Simulation summary

SiMe3(NMe2) adsorbed on α-quartz SiO2(0001) with 9.7 geminal silanols per nm² (coverage 0.70 per nm², intact) was studied in ωB97M-V//r2SCAN+rVV10 (remark: the same calculation in r2SCAN+rVV10 missed its lab check), where its binding energy to the surface (negative if bound) equals -0.72 eV.